Relaxed structures from a DFT study of Sn(NMe2)4 adsorbed on hydroxylated bixbyite In2O3(111), with 3.4 bridging OH per nm²

They can include metastable forms and reference structures, such as a clean host or a free molecule. Learned potentials proposed many of the starting structures, and made any amorphous part.

A slab (C8H36In48N4O78Sn), relaxed in r2SCAN+rVV10 with the first 49 atoms held:
175
Lattice="14.3236 0 0 -7.1618 12.4046 0 0 0 35" pbc="T T F"
H 4.276 0.312 5.001
H 11.913 3.546 5
H 5.291 8.563 5
H 0.086 6.326 5.257
H -1.729 9.163 5.256
H 1.632 9.319 5.257
O 4.125 0.157 5.938
O 12.12 3.493 5.937
O 5.232 8.755 5.94
O -0.043 6.332 6.211
O 1.694 9.202 6.211
O -1.659 9.272 6.21
O 3.449 5.996 6.622
O -3.696 6.417 6.621
O 0.241 12.394 6.621
O 8.838 3.029 6.812
O 5.363 3.233 6.812
O 7.277 6.14 6.812
O 10.528 0.131 6.859
O 2.008 3.218 6.858
O 8.942 9.053 6.859
In -1.904 5.331 7.169
In 3.492 8.091 7.17
In -1.595 11.385 7.169
In 3.666 1.933 7.328
In 7.031 1.986 7.265
In 10.812 2.209 7.328
In 9.084 5.096 7.264
In 5.364 5.319 7.264
In 7 8.26 7.328
In -0.003 8.269 7.389
In 1.7 5.216 7.525
In -3.497 8.32 7.525
In 1.79 11.269 7.525
In 0.347 2.245 7.673
In -5.394 10.978 7.673
In 5.04 11.583 7.672
O 1.87 0.644 7.817
O 12.826 1.298 7.816
O 6.782 10.46 7.818
O -0.257 4.351 8.133
O 3.517 10.007 8.134
O -3.268 10.448 8.133
O 5.279 0.783 8.196
O 11.002 4.181 8.196
O 5.197 7.437 8.195
O -1.653 7.294 8.305
O 1.667 7.327 8.305
O -0.021 10.185 8.306
O 7.303 2.272 9.313
O 5.469 4.968 9.336
O 8.736 5.252 9.34
O 10.551 1.831 9.504
O 3.482 2.37 9.516
O 7.468 8.216 9.556
O 1.945 4.892 9.689
O -3.908 8.274 9.721
O 1.949 11.629 9.686
O 0.289 2.018 9.837
O -5.552 11.135 9.844
O 5.258 11.645 9.842
In 2.058 0.876 10.14
In 12.534 1.343 10.145
In 5.416 1.316 10.193
In 10.499 4.047 10.195
In 5.579 7.086 10.205
In 6.888 10.192 10.154
In 0.001 4.137 10.298
In -3.548 10.336 10.332
In 3.564 10.336 10.306
In 8.751 1.188 10.419
In 7.181 4.158 10.359
In 3.827 4.237 10.46
In 1.785 6.929 10.45
In -2.071 7.398 10.496
In 0.233 10.473 10.474
In 8.924 7.004 10.562
O -0.31 6.251 10.769
O 1.887 9.023 10.765
O 3.896 0.006 10.901
O -1.936 3.378 10.93
O 5.191 9.048 10.945
O -1.612 9.495 10.873
O 6.873 0.065 11.079
O 3.778 6.436 11.127
O 10.823 5.91 11.172
O 8.888 3.289 11.326
O 5.613 3.071 11.375
O 7.039 6.079 11.39
O 12.639 0.923 12.288
O 1.647 1.003 12.283
O 7.172 10.502 12.296
O 9.125 0.822 12.428
O 0.293 3.93 12.444
O 3.341 4.092 12.466
O -3.901 10.252 12.476
O 3.598 10.662 12.486
O 9.122 7.473 12.667
O 1.488 6.977 12.774
O 0.371 10.236 12.779
In -0.338 6.001 12.933
O -1.913 7.548 12.91
In 2.093 9.093 12.937
In -3.677 12.396 13.047
In -1.674 2.994 13.079
In 5.343 9.423 13.102
In -0.004 0.02 13.188
In -1.772 9.643 13.167
In 7.303 0.008 13.262
In 3.493 6.069 13.321
In 8.934 2.867 13.39
In 1.896 2.951 13.449
In 5.232 3.175 13.448
In 10.664 6.148 13.379
In 8.727 9.382 13.423
In 10.819 0.16 13.461
In 7.266 6.287 13.466
O -1.811 11.7 13.675
O -1.933 4.949 13.771
O 8.866 4.925 13.769
O 3.766 8.152 13.779
O 7.024 2.091 13.882
O 5.459 5.25 13.909
O 3.659 1.867 14.044
O 10.88 2.244 14.026
O 6.911 8.326 14.019
O 0.014 1.957 14.384
O -5.55 11.501 14.412
O 5.456 11.462 14.391
O 2.128 4.817 14.68
O 1.913 11.925 14.714
H 0.371 7.936 14.899
O -3.997 9.129 15.027
H -3.884 10.063 15.237
H -0.144 1.969 15.334
H 0.885 9.602 15.288
H 5.513 11.334 15.344
H -5.582 11.631 15.366
N -1.179 9.277 15.464
H 2.299 4.783 15.626
C 0.204 8.786 15.565
H 1.863 12.259 15.615
N 10.432 6.437 15.707
H 8.609 7.557 15.673
H -0.534 11.26 15.812
H 10.182 4.364 15.904
H -0.252 6.183 15.913
H -2.471 4.898 16.032
H 8.444 5.805 15.96
C 9.048 6.692 16.168
C 10.833 5.146 16.305
C -1.213 10.529 16.254
H -2.207 10.977 16.26
Sn -2.682 8.045 16.422
H 0.455 8.475 16.584
C -0.363 6.04 16.989
H -0.627 4.978 17.132
H 8.89 9.352 17.087
H 9.018 6.869 17.252
H -0.896 10.348 17.288
H 10.727 5.166 17.394
H 0.633 6.185 17.44
N -1.35 6.922 17.565
H -4.606 10.853 17.566
C -4.78 9.791 17.84
N -3.553 9.045 17.982
H -5.325 9.806 18.794
H -1.948 5.395 18.91
C -1.722 6.474 18.89
H -2.575 10.669 18.943
H -1.77 9.099 19.1
C -2.745 9.585 19.056
H -2.603 7.001 19.256
H -0.906 6.64 19.612
H -3.24 9.437 20.027

A slab (C8H36In48N4O78Sn), relaxed in r2SCAN+rVV10 with the first 49 atoms held:
175
Lattice="14.3236 0 0 -7.1618 12.4046 0 0 0 35" pbc="T T F"
H 4.276 0.312 5.001
H 11.913 3.546 5
H 5.291 8.563 5
H 0.086 6.326 5.257
H -1.729 9.163 5.256
H 1.632 9.319 5.257
O 4.125 0.157 5.938
O 12.12 3.493 5.937
O 5.232 8.755 5.94
O -0.043 6.332 6.211
O 1.694 9.202 6.211
O -1.659 9.272 6.21
O 3.449 5.996 6.622
O -3.696 6.417 6.621
O 0.241 12.394 6.621
O 8.838 3.029 6.812
O 5.363 3.233 6.812
O 7.277 6.14 6.812
O 10.528 0.131 6.859
O 2.008 3.218 6.858
O 8.942 9.053 6.859
In -1.904 5.331 7.169
In 3.492 8.091 7.17
In -1.595 11.385 7.169
In 3.666 1.933 7.328
In 7.031 1.986 7.265
In 10.812 2.209 7.328
In 9.084 5.096 7.264
In 5.364 5.319 7.264
In 7 8.26 7.328
In -0.003 8.269 7.389
In 1.7 5.216 7.525
In -3.497 8.32 7.525
In 1.79 11.269 7.525
In 0.347 2.245 7.673
In -5.394 10.978 7.673
In 5.04 11.583 7.672
O 1.87 0.644 7.817
O 12.826 1.298 7.816
O 6.782 10.46 7.818
O -0.257 4.351 8.133
O 3.517 10.007 8.134
O -3.268 10.448 8.133
O 5.279 0.783 8.196
O 11.002 4.181 8.196
O 5.197 7.437 8.195
O -1.653 7.294 8.305
O 1.667 7.327 8.305
O -0.021 10.185 8.306
O 5.47 4.94 9.327
O 8.722 5.165 9.344
O 7.341 2.21 9.351
O 3.485 2.352 9.512
O 7.447 8.208 9.522
O 10.531 1.833 9.579
O 1.957 4.888 9.679
O -3.912 8.264 9.675
O 1.953 11.66 9.725
O 0.305 2.033 9.833
O -5.571 11.142 9.836
O 5.257 11.648 9.842
In 2.063 0.878 10.142
In 12.552 1.357 10.134
In 5.426 1.277 10.201
In 10.478 4.009 10.228
In 5.572 7.067 10.203
In 6.883 10.181 10.164
In 0.018 4.158 10.29
In -3.596 10.326 10.292
In 3.573 10.344 10.313
In 7.173 4.099 10.392
In 1.8 6.928 10.442
In 8.903 6.968 10.45
In -2.062 7.383 10.439
In 3.831 4.219 10.451
In 0.258 10.496 10.466
In 8.754 1.182 10.613
O -1.615 9.535 10.747
O -0.277 6.268 10.763
O 1.894 9.029 10.758
O -1.905 3.408 10.898
O -3.268 12.384 10.916
O 5.186 9.04 10.95
O 10.84 5.909 11.117
O 3.773 6.428 11.127
O 6.869 0.054 11.177
O 5.586 3.036 11.368
O 7 6.018 11.369
O 8.875 3.257 11.48
O 12.727 0.945 12.251
O 1.651 1 12.28
O 7.187 10.478 12.296
O 9.027 7.503 12.436
O -3.926 10.194 12.432
O 0.306 3.982 12.466
O 3.331 4.082 12.455
O 3.597 10.675 12.513
O 9.071 0.729 12.696
O 1.509 6.981 12.796
O -1.875 7.625 12.756
O 0.339 10.178 12.804
In -0.332 6.072 12.944
In 2.104 9.069 12.916
In -1.827 9.675 12.916
In -1.612 3.128 13.038
In 5.368 9.417 13.116
In -3.727 12.352 13.068
In -7.126 12.4 13.194
In 3.518 6.061 13.325
In -3.662 6.36 13.296
In 10.979 0.235 13.364
In 5.198 3.169 13.431
In 7.288 6.303 13.433
In 8.745 9.299 13.442
In 0.031 12.377 13.394
In 1.901 2.947 13.468
In 8.939 2.972 13.64
O -1.904 11.581 13.726
O 10.987 2.38 13.831
O -1.963 5.108 13.79
O 3.786 8.15 13.77
O 6.958 2.087 13.92
O 8.979 5.12 13.863
O 5.478 5.237 13.89
O 3.651 1.836 14.042
O 6.916 8.302 14.041
O 0.057 1.952 14.382
O -5.478 11.416 14.382
O 5.536 11.444 14.352
O 2.198 4.798 14.7
O -4.068 8.179 14.66
H 2.503 10.765 15.074
H 1.134 9.618 15.243
H -0.076 1.974 15.336
H 5.451 11.456 15.312
H -5.404 11.55 15.333
H 10.694 1.367 15.377
O 10.303 0.479 15.474
H 2.404 4.753 15.638
H -4.165 8.06 15.609
C 1.601 10.534 15.636
N 0.62 11.631 15.584
H -0.935 10.218 15.751
H 6.943 3.76 15.851
H 5.76 2.032 16.013
N 8.901 2.963 16.013
H 10.493 4.349 16.048
H 8.213 4.932 16.197
H -1.393 11.848 16.228
C -0.588 11.123 16.262
C 7.856 3.924 16.418
H 10.97 2.726 16.539
C 10.167 3.46 16.596
Sn 8.544 0.946 16.685
H 1.902 10.3 16.666
H 4.769 1.073 17.102
C 5.584 1.816 17.067
H -0.373 10.86 17.305
H 5.198 2.729 17.549
H 7.625 3.842 17.485
H 3.739 11.458 17.504
N 6.781 1.327 17.71
H 10.03 3.724 17.651
H 11.764 0.452 18.159
C 3.731 12.191 18.308
N 9.639 0.502 18.354
H -1.483 12.312 18.832
C 6.473 0.665 18.956
H 3.894 11.66 19.257
H 7.349 0.163 19.366
H 8.716 2.064 19.419
H 10.489 2.119 19.443
C 9.615 1.446 19.453
H 6.109 1.381 19.71
H 9.625 0.923 20.422

A slab (C8H36In48N4O78Sn), relaxed in r2SCAN+rVV10 with the first 49 atoms held:
175
Lattice="14.3236 0 0 -7.1618 12.4046 0 0 0 35" pbc="T T F"
H 4.276 0.312 5.001
H 11.913 3.546 5
H 5.291 8.563 5
H 0.086 6.326 5.257
H -1.729 9.163 5.256
H 1.632 9.319 5.257
O 4.125 0.157 5.938
O 12.12 3.493 5.937
O 5.232 8.755 5.94
O -0.043 6.332 6.211
O 1.694 9.202 6.211
O -1.659 9.272 6.21
O 3.449 5.996 6.622
O -3.696 6.417 6.621
O 0.241 12.394 6.621
O 8.838 3.029 6.812
O 5.363 3.233 6.812
O 7.277 6.14 6.812
O 10.528 0.131 6.859
O 2.008 3.218 6.858
O 8.942 9.053 6.859
In -1.904 5.331 7.169
In 3.492 8.091 7.17
In -1.595 11.385 7.169
In 3.666 1.933 7.328
In 7.031 1.986 7.265
In 10.812 2.209 7.328
In 9.084 5.096 7.264
In 5.364 5.319 7.264
In 7 8.26 7.328
In -0.003 8.269 7.389
In 1.7 5.216 7.525
In -3.497 8.32 7.525
In 1.79 11.269 7.525
In 0.347 2.245 7.673
In -5.394 10.978 7.673
In 5.04 11.583 7.672
O 1.87 0.644 7.817
O 12.826 1.298 7.816
O 6.782 10.46 7.818
O -0.257 4.351 8.133
O 3.517 10.007 8.134
O -3.268 10.448 8.133
O 5.279 0.783 8.196
O 11.002 4.181 8.196
O 5.197 7.437 8.195
O -1.653 7.294 8.305
O 1.667 7.327 8.305
O -0.021 10.185 8.306
O 7.314 2.243 9.33
O 5.445 4.946 9.33
O 8.72 5.213 9.329
O 10.55 1.846 9.525
O 3.482 2.342 9.525
O 7.445 8.214 9.525
O 1.942 4.884 9.69
O -3.906 8.277 9.689
O 1.957 11.645 9.69
O 0.293 2.025 9.844
O -5.557 11.135 9.845
O 5.257 11.647 9.844
In 2.059 0.869 10.164
In 5.415 1.279 10.208
In 12.537 1.349 10.164
In 10.504 4.051 10.207
In 5.559 7.073 10.207
In 6.882 10.184 10.164
In 0 4.142 10.312
In -3.577 10.331 10.311
In 3.571 10.335 10.312
In 7.159 4.134 10.363
In 8.762 1.198 10.465
In 3.816 4.214 10.465
In 1.785 6.926 10.454
In 8.9 6.989 10.464
In -2.059 7.393 10.454
In 0.268 10.488 10.455
O -0.293 6.259 10.777
O 1.883 9.022 10.777
O -1.598 9.525 10.776
O -1.932 3.395 10.948
O 5.184 9.036 10.949
O -3.259 12.377 10.949
O 6.876 0.046 11.14
O 10.842 5.933 11.139
O 3.76 6.424 11.139
O 5.601 3.04 11.376
O 8.886 3.332 11.376
O 6.991 6.031 11.376
O 1.659 0.976 12.292
O 12.647 0.951 12.293
O 7.173 10.477 12.294
O 9.135 0.846 12.469
O 0.272 3.965 12.485
O 3.325 4.067 12.468
O 9.018 7.489 12.468
O -3.866 10.182 12.484
O 3.587 10.659 12.483
O 1.49 6.976 12.821
O -1.868 7.623 12.821
O 0.371 10.208 12.821
In -0.355 6.034 12.955
In 2.11 9.082 12.955
In -1.762 9.692 12.955
In -1.674 3.044 13.111
In 5.358 9.436 13.114
In -3.693 12.329 13.113
In 14.322 -0.001 13.209
In 7.331 0.004 13.331
In 3.497 6.05 13.33
In 10.65 6.348 13.33
In 8.966 2.952 13.445
In 5.233 3.16 13.446
In 7.279 6.29 13.445
In 10.849 0.172 13.457
In 1.884 2.919 13.457
In 8.746 9.311 13.456
O -2.005 5.048 13.794
O 3.788 8.145 13.794
O -1.791 11.613 13.795
O 7.055 2.12 13.904
O 8.956 5.051 13.904
O 5.467 5.232 13.904
O 3.68 1.832 14.046
O 10.893 2.272 14.044
O 6.907 8.299 14.046
O 0.056 1.94 14.37
O -5.507 11.388 14.365
O 5.448 11.482 14.369
O 2.189 4.769 14.728
O -4.128 8.12 14.729
O 1.932 11.915 14.727
H -0.03 1.882 15.357
H 5.532 11.432 15.359
H -5.51 11.508 15.352
H 2.49 4.681 15.637
H -4.363 7.899 15.634
H 1.86 12.208 15.64
H 3.66 0.132 16.333
H 11.997 1.394 16.346
H 12.422 3.09 16.275
H 5.405 9.185 16.349
H 7.083 9.674 16.297
H 2.401 1.343 16.402
C 2.823 0.494 16.94
C 12.5 2.191 16.895
C 6.179 9.727 16.904
H -3.972 10.25 16.91
H 0.293 3.833 16.985
N -0.41 1.863 17.108
N 5.76 11.121 17.091
N -5.336 11.83 17.083
H 3.711 10.686 17.174
C -4.714 10.622 17.627
C 0.304 2.997 17.695
H 11.956 2.386 17.831
H -5.455 9.836 17.782
C 4.474 11.179 17.788
Sn 0.018 0.006 17.855
H 3.226 0.833 17.904
H 1.344 2.74 17.902
H 6.342 9.194 17.852
H 4.163 12.214 17.944
H -0.152 3.348 18.631
H -4.194 10.805 18.578
H 4.495 10.674 18.765
N 0.062 0.142 19.893
H 13.06 1.775 19.905
H -5.97 10.796 20.181
C 13.329 0.915 20.522
H 12.413 0.331 20.709
C 7.562 11.367 20.669
H 6.706 10.693 20.835
H -0.65 1.3 21.491
H -6.389 11.666 21.657
